First-principles data

SevenNet-0 (machine-learned potential) run on BaSiP2O8 (C2/m, #12), substitutional sulfur on the oxygen site (4-fold site), sublattice concentration 1/24 finished: substitutional energy = 3.30 eV
DFT (r2SCAN) run on K4Au7Ge2 (R-3m), Si substituting for Ge, 1 in 4 finished: substitutional energy = -0.19 eV
DFT (r2SCAN) run on Mg2SiO4 (P-3m1, #164), substitutional iridium on the magnesium site (site 1 of 2), sublattice concentration 1/12 finished: substitutional energy = 8.30 eV
TM run on PbO (P63mc, #186), substitutional antimony on the lead site (site 2 of 2), sublattice concentration 1/16 (remark: doubtful: it includes the strain energy of another functional's geometry) finished: substitutional energy = 0.28 eV